Calculated properties

orthorhombic AgZnAu4Cd2Ba2 (C222); r2SCAN; B_0 59 GPa